First-principles data

Crystal & Space group & Case & Theory & Remark & Result & expt. \\
\hline
Zn2Sn2As3N & C2 & - & DFT (r2SCAN) & - & rms displacement u_rms of Zn along [100] at T = 298 K 0.107 Å; square root of the b-axis mean-square displacement of Zn at 298 K 0.102 Å; square root of the c-axis mean-square displacement (MSD) of Zn at 298 K 0.105 Å; rms displacement u_rms of Sn along [100] at T = 298 K 0.084 Å; square root of the b-axis mean-square displacement of Sn at 298 K 0.089 Å; square root of the c-axis mean-square displacement (MSD) of Sn at 298 K 0.089 Å & - \\
yttrium cobalt boride (YCo12B6) & R-3m & - & r²SCAN + SOC & - & magnetocrystalline anisotropy constant -0.17 MJ/m³; magnetic anisotropy energy (MAE) -0.033 meV per magnetic atom & - \\
open-framework Si (Si24) & Cmcm & P on Si's site, site 8f at 0 0.03 0.09 & r²SCAN with HSE06 band edges & further charges may be stable & (+/0) charge transition level above the VBM 1.00 eV; (+/0) charge transition level below the CBM 0.03 eV & Si (Fd-3m): defect level above the valence band 1.056 eV (for P, donor), defect level below the conduction band 45.3 meV (for P, donor, 1s(A1) ground state) \\
IrBrCl2 & C2/m & - & r²SCAN+rVV10 & - & zz component of the Ir electric-field-gradient tensor in its principal axis system 3.38 ×10²¹ V/m²; asymmetry parameter of the electric field gradient at Ir 0.42; Ir NQCC (absolute value) 66.6 MHz; maximum iridium nuclear quadrupole resonance (NQR) frequency 34.3 MHz & - \\
Y2P4O13 & C2221 & - & DFT (r2SCAN) & - & 1D u_rms(Y) at 0 K 0.036 Å; 1D u_rms(P) at 0 K 0.041 Å; 1D u_rms(O) at 0 K 0.062 Å & - \\
gadolinium oxytelluride (Gd2O2Te) & I4/mmm & - & r²SCAN + SOC & - & magnetocrystalline anisotropy constant 0.23 MJ/m³; magnetic anisotropy energy (MAE) 0.070 meV per magnetic atom & - \\
CaPtF6(01-12) (R-3)/GaPO4(10-10) (P3121) junction & - & - & r²SCAN+rVV10 & - & work of separation W_sep 0.40 J m-2; interfacial dipole 1.00 eV & - \\
Ti4MnIr intermetallic & P4/mmm & Ir-193 Mossbauer data & DFT (r2SCAN) & - & quadrupole splitting (QS) at the Ir site -1.93 mm/s; zz component of the Ir electric-field-gradient tensor in its principal axis system -12.5 ×10²¹ V/m²; asymmetry parameter of the electric field gradient at Ir 0.00 & - \\
FeCo5 intermetallic & P4/mmm & - & r²SCAN + SOC & - & magnetocrystalline anisotropy constant -0.31 MJ/m³; magnetic anisotropy energy (MAE) -0.021 meV per magnetic atom & - \\
cubic zirconium(III) nitride & - & dilute solid solution of palladium & DFT (r2SCAN) & it replaces Zr; with a chemical potential of -2.72 eV for the replaced atom & dissolution energy from the elemental solute 1.49 eV & - \\
LaAuSi & Immm & 197Au Mössbauer spectrum & DFT (r2SCAN) & - & quadrupole splitting (QS) at the Au site 5.15 mm/s; zz component of the Au electric-field-gradient tensor in its principal axis system 48.5 ×10²¹ V/m²; asymmetry parameter of the electric field gradient at Au 0.06 & - \\
Co3Ru intermetallic & P-6m2 & - & DFT (r2SCAN) & - & vibrational contribution to the free energy at 298 K -9 meV atom⁻¹ & - \\
alpha-PbO2 & Pbcn & electrons & HSE06 + SOC & - & largest ratio of power factor to scattering time at 300 K 1.3 ×10¹⁰ W/(m K² s); largest ratio of power factor to scattering time at 600 K 3.5 ×10¹⁰ W/(m K² s); largest ratio of power factor to scattering time at 900 K 6.0 ×10¹⁰ W/(m K² s) & - \\
Sc3MgFe intermetallic & Pmma & - & DFT (r2SCAN) & - & smallest spin wave velocity 29 km s⁻¹ & - \\
Ti3Fe2Ag intermetallic & P4/mmm & - & r²SCAN + SOC & - & Fe orbital moment for magnetization along the c axis 0.030 Bohr magnetons; Fe orbital moment for magnetization along the a axis 0.030 Bohr magnetons & - \\
Hg2OsF8 & P-1 & - & DFT (r2SCAN) & - & zz component of the Hg electric-field-gradient tensor in its principal axis system 21.6 ×10²¹ V/m²; asymmetry parameter of the electric field gradient at Hg 0.40; Hg NQCC (absolute value) 202 MHz; maximum mercury nuclear quadrupole resonance (NQR) frequency 104 MHz; zz component of the Os electric-field-gradient tensor in its principal axis system 17.3 ×10²¹ V/m²; asymmetry parameter of the electric field gradient at Os 0.56 & - \\
kieserite-type MgSeO4·H2O & C2/c & at 300 K & DFT (r2SCAN) & - & median mean free path of heat carriers 19 nm; median relaxation time of heat-carrying phonons 7.2 ps & - \\
Ba0.7Sc0.3O1.15 on GaAs & - & - & DFT (r2SCAN) & a learned potential made the glass; this method failed its lab check & volumetric mass density of the gate dielectric 4.740 g/cm^3; insulator's high-frequency relative permittivity ε∞ 3.518 & - \\
Lu2Sn2O7(110) (Fd-3m) grown on PbS(110) (Fm-3m) & - & - & r²SCAN+rVV10 with HSE06 band edges & this method missed its lab check & Ec(Lu2Sn2O7) - Ec(PbS) 1.53 eV & - \\
WMo2Te4Se2 & P3m1 & electrons & HSE06 + SOC & - & highest power factor normalised by the relaxation time at 600 K with a Seebeck coefficient of magnitude no less than 100 microvolts per K 10 ×10¹⁰ W/(m K² s); highest power factor normalised by the relaxation time at 900 K with a Seebeck coefficient of magnitude no less than 100 microvolts per K 15 ×10¹⁰ W/(m K² s) & - \\
Mn3PtO8 & R-3m & - & r²SCAN + SOC & - & Mn orbital moment for magnetization along the c axis -0.017 Bohr magnetons & - \\
AuOF & R-3 & Au-197 Mossbauer data & DFT (r2SCAN) & - & quadrupole splitting (QS) at the Au site 0.59 mm/s; zz component of the Au electric-field-gradient tensor in its principal axis system 5.35 ×10²¹ V/m²; asymmetry parameter of the electric field gradient at Au 0.46 & - \\
NbMnNi4 & C2/m & - & r²SCAN + SOC & - & Mn orbital moment for magnetization along [0.08 0 1] 0.015 Bohr magnetons; orbital moment μL of Mn for b-axis magnetisation 0.018 Bohr magnetons & - \\
BaSr3Cu4 & P3m1 & - & r²SCAN+rVV10 & - & second-order elastic constant C14 0.1 GPa & - \\